1. amorphous HfO2 with 6.7 OH per nm², reaction Si3H8 → SiH2(SiH3)* + SiH3*, 1.19 nm² cell: r²SCAN+rVV10 (remark: one patch of a glass that a learned potential made; other bonds change too) dTS(Si–O) of the bond formed in the reaction 1.74 Å, dTS(Si–Hf) of the bond formed in the reaction 3.20 Å, Si-Si separation in the transition state, bond broken in the reaction 2.54 Å, lower bound on the imaginary frequency of the transition state 73 cm-1
2. w-CoO(0001) with a bridging OH density of 5.7 × 10¹⁴ cm⁻² (Co native oxide model), reaction C3H9Si* + H2O → C3H10OSi + H* at a full inhibitor layer of (dimethylamino)trimethylsilane (bound by SiMe3(NMe2) + H* → SiC3H9* + C2H7N; 2.8 per nm²), in-plane cell area 1.40 nm²: r²SCAN+rVV10 (remark: the saddle covers only part of the step) dTS(Si–O) of the bond formed in the reaction 2.29 Å, dTS(H–O) of the bond formed in the reaction 1.00 Å, O–H separation at the saddle point for the bond that breaks 1.65 Å, Si–O separation at the saddle point for the bond that breaks 1.73 Å, lower bound on the imaginary frequency of the transition state 168 cm-1